DFT results

According to r2SCAN+rVV10, CuAlO<sub>2</sub>(10-10) (P6<sub>3</sub>/mmc) covered by FeB(001) (Pnma) has a minimum interfacial distance of 1.91 Å and an interfacial dipole of 0.91 eV. At the r2SCAN+rVV10 level, F-43m BN(100) on Pa-3 RuS2(100) shows a minimum interfacial distance of 1.85 Å. At the r2SCAN+rVV10 level, SiC<sub>2</sub>N<sub>4</sub>(100) (Pn-3m) covered by InSe(0001) (P6<sub>3</sub>/mmc) shows a minimum interfacial distance of 2.51 Å. At the r2SCAN+rVV10 level, R-3m As(0001) on P63mc ZnS(0001)A [4H polytype] shows a minimum interfacial distance of 2.67 Å and an interfacial dipole of -0.48 eV. According to r2SCAN+rVV10, SiO<sub>2</sub>(110) (I-42d) covered by GeAsSe(001) (Pnna) has a minimum interfacial distance of 3.13 Å and an interfacial dipole of 0.02 eV. According to r2SCAN+rVV10, CuS(0001) (P6<sub>3</sub>/mmc) covered by Nb<sub>4</sub>O<sub>5</sub>(201) (P4<sub>2</sub>/nmc) has a minimum interfacial distance of 2.30 Å and a contact potential difference Φ(film) − Φ(substrate) of -1.75 eV. According to r2SCAN+rVV10, P-43m Cu3TaSe4(110) on Pn-3m SiC2N4(110) has a minimum interfacial distance of 1.93 Å. At the r2SCAN+rVV10 level, GaPO<sub>4</sub>(0001) (P3<sub>1</sub>21) covered by CuS(0001) (P6<sub>3</sub>/mmc) shows a minimum interfacial distance of 1.94 Å.